First-principles data

When GaIrTiZn (110) [F-43m] (12.9 Å film) is calculated with DFT (PBEsol), the workfunction is 4.55 eV. When the (110) surface of MgMo4Ir5 [P4/mmm] (7.8 Å film) is calculated with r²SCAN+rVV10, the workfunction is 4.79 eV. We ran BLYP on AuGeLa<sub>2</sub> (110) [P4/mmm] (10.3 Å film) and found that its workfunction is 2.54 eV. When Bi<sub>2</sub>PdY<sub>6</sub> (10-10) [P-62m] (21.7 Å film) is calculated with hybrid DFT (HSE06), the workfunction is 2.90 eV.